Calculated properties

amorphous HfO2 with 6.7 OH per nm², reacted SiH3Cl (split into SiH3 (on O) and Cl (on Hf)), coverage 0.84 per nm² by r²SCAN on r²SCAN+rVV10 geometries (remark: one small patch, and a learned potential made the glass; other products may be lower) -> vacuum level with the adsorbate relative to that of the adsorbate-free surface 0.56 eV
Pb2ZrTiO6 (space group R3m), Ir on Ti's site by r2SCAN (remark: the spin is unsure) -> no. of unpaired e⁻ (charge +5) 0.0, no. of unpaired e⁻ (charge +4) 1, no. of unpaired e⁻ (charge +3) 2, no. of unpaired e⁻ (charge +2) 3, no. of unpaired e⁻ (charge +1) 2, no. of unpaired e⁻ (charge 0) 1
layered hexagonal GaN alloyed with Mg and Ge (16.7% and 16.7% of the cation sublattice, respectively), flat layers imposed, σ = 0, single SQS configuration, Ga32Mg8Ge8N48 by r2SCAN (remark: not checked against measurements) -> a-axis length 3.344 Å, lattice constant c 4.604 Å
H3PO4-mediated Si–N bond cleavage in the SiF3-N(SiH3)2 cluster model of SiN_x in water, 1 explicit waters beyond the reactants, c(etchant) = 1 mol/L, associative by B3LYP-D4/C-PCM (remark: this method missed its lab check; ωB97M-V's Si-N barriers are far below those from measured etch rates) -> free energy rise between the two structures that determine the ωB97M-V barrier (25 °C) 37.5 kJ mol⁻¹
gas-phase dissociative electron attachment e⁻ + BMe2(SiMe3) → BMe2 + SiMe3⁻ by B2GP-PLYP-D3(BJ)//ωB97X-D3(BJ) (remark: not checked against measurements) -> thermochemical reaction threshold ΔE(0 K) 2.79 eV
gas-phase ion-pair formation e⁻ + PdMe2(PMe3) → PdMe2⁻ + PMe3⁺ + e⁻ by r²SCAN-D4//ωB97X-D3(BJ) (remark: not checked against measurements) -> thermochemical reaction threshold ΔE(0 K) 8.38 eV
gaseous Fe(OH)(Me-amd), name: (N,N'-dimethylacetamidinato)(hydroxo)iron by binary-encounter-Bethe (BEB) theory on G0W0 levels//ωB97X-D3(BJ) (remark: not checked against measurements) -> σ_max (total electron-impact ionization) 21.4 Å², electron energy at which the ionization cross section peaks 82 eV
pair of (001) TiN electrodes separated by amorphous HfO2 and amorphous SiO2 (stack enriched in O by 1.7 atoms/nm²), Ti atom (bonded to 6 N at 1.72 to 2.54 Å; bonded to the added N; 0.4 Å outside the electrode's outer plane against the amorphous SiO2) at N on O's site (2.1 Å into the amorphous SiO2 from the electrode's outer plane) in a stack by LAK ΔSCF on r²SCAN geometries (remark: atoms' shifts narrowly missed their lab check; one small model of the interface; the stack has a lower, rebuilt form) -> Ti 2p3/2 CEBE (zero at EF, scale calibrated to one measured line) 455.32 eV, Ti 2p core-level shift relative to the mean binding energy inside the defect-free electrode 0.32 eV
intergranular diffusion of Re along the Σ5 (210)[001] symmetrical tilt boundary in fcc Rh by r2SCAN (remark: this method missed its lab check) -> Q ∥ [001] (incl. any defect formation) 2.25 eV, Q ∥ [1-20] (incl. any defect formation) 2.63 eV
clean β-Si3N4(0001) slab, Mg atom (in C5H5Mg; bonded to 2 C, and to 3 N and Si of the surface) of reacted MgCp2 (split into C5H5Mg (on N and Si) and C5H5 (on Si)), adsorbed at an areal density of 0.67/nm² by r²SCAN+rVV10 (remark: the surface is metastable, as it has a lower form; other products may be lower) -> shortest Mg-C bond distance 2.46 Å, max. Mg-C bond distance 2.47 Å, shortest Mg(adsorbate)–N(surface) bond length 2.05 Å, length of the longest bond from magnesium to surface nitrogen 2.36 Å, d(Mg–Si_surf) 2.77 Å, z coordinate relative to the highest non-hydrogen atom of the slab without adsorbate -0.1 Å
gaseous NbPhF4⁻, doublet, anion of: tetrafluoro(phenyl)niobium by ωB97X-D3(BJ) -> Hirshfeld charge q(Nb) 0.78 e, Hirshfeld group charge of Ph -0.39 e, minimum Hirshfeld charge on a single F atom -0.38 e, most positive Hirshfeld charge on a single F atom -0.32 e, Hirshfeld spin density on Nb 0.83, Hirshfeld spin population of the Ph ligand 0.04
the gas-phase abstraction In(CH3)3 + Br → In(CH2)(CH3)2 + HBr by PBE0-D3(BJ)//ωB97X-D3(BJ) -> enthalpy change of the reaction at 298 K 49.6 kJ mol⁻¹
pristine Pt(111), surface Pt atom (bonded to 9 Pt, and to In of the adsorbate; level with the adsorbate-free surface's top heavy atom; one of 3 alike) beside the adsorbed product of the step InMe3 → InMe2* + Me*, adsorbed at an areal density of 0.94/nm² by RPBE ΔSCF on r²SCAN+rVV10 geometries (remark: its lab check passed, but had no case like this; the program warned about the relaxation's electronic state; the product may have lower forms) -> binding energy of the Pt 4f7/2 photoemission line (zero at the Fermi level, calibrated using one measured line) 70.85 eV, Pt 4f7/2 binding energy shift relative to the substrate peak -0.22 eV
one H atom on free-standing monolayer h-BN, four-atom hole around one B (that B and its three neighbours removed), at the landing position by rev-vdW-DF2 on r²SCAN+rVV10 geometries (remark: bonds of the sheet break open) -> total spin magnetic moment 1 μ_B
reaction IrCp(CO)2* → Ir(cyclo[CCHCHCHCH])(CO)2* + H* on Ir(111) precovered with 3.7 NH per nm², periodic surface cell of 1.61 square nanometres by harmonic transition-state theory on rev-vdW-DF2 (remark: this method missed its lab check on clean surfaces' barriers; an adsorbate's ring lies on the surface, and has nearly left its metal; the layer has a lower arrangement that the search missed; the layer rearranges into a higher form than its reference, and a lower one may exist; the search may have missed a lower arrangement of the layer; may be too fast, as any rise to the separated fragments isn't counted) -> log10 of the rate constant of the forward reaction in s⁻¹ at 200 °C 5.2, log10 of the rate constant of the forward reaction in s⁻¹ at 300 °C 6.6, log10 of the rate constant of the forward reaction in s⁻¹ at 400 °C 7.6
Si(100)-(2×1) surface with one NH2 and one H per dimer (all NH2 on the same side of the dimer row), etch step (*Si)2(*SiH)Si(NH2) + HCl(g) → (*Si)2(*SiH)SiCl + NH3(g) (HCl replacing NH2), lateral cell size: 1.18 nm² by HSE06-D3(BJ)//r²SCAN+rVV10 with a CCSD(T) cluster correction (remark: r2SCAN+rVV10 missed its lab check on barriers; a higher saddle may lie on the way; the saddle covers only a later part of the step) -> E(TS) − E(separated reactants) -0.41 eV